compound	space group	method	remark	energy of mixing from Y2InN and Y2CrN in the R-3m structure [meV/atom]
monoclinic CrIn2N3Y6	C2/m	DFT-LDA	doubtful: it includes the strain energy of another functional's geometry	-5.947